According to DFT (r2SCAN), Ga<sub>5</sub>Ti<sub>3</sub> [Pmmm] has a crystallographic density D<sub>x</sub> of 6.613 g/cm^3, an average nearest-neighbor distance ⟨d<sub>NN</sub>⟩ of 2.695 Å, a lattice parameter a of 3.824 Å, a b-axis lattice constant of 4.001 Å, a length of lattice vector c of 8.080 Å and a mean bond length between the Ga site and its 12 nearest neighbours of 2.798 Å.
According to DFT (r2SCAN), GaNb<sub>3</sub>C<sub>2</sub> [P6<sub>3</sub>/mmc] has a crystallographic density D<sub>x</sub> of 7.725 g/cm^3, an average nearest-neighbor distance ⟨d<sub>NN</sub>⟩ of 2.302 Å, a lattice parameter a of 3.122 Å, a length of lattice vector c of 18.97 Å and a mean radius of the first coordination shell around the niobium site of 2.210 Å.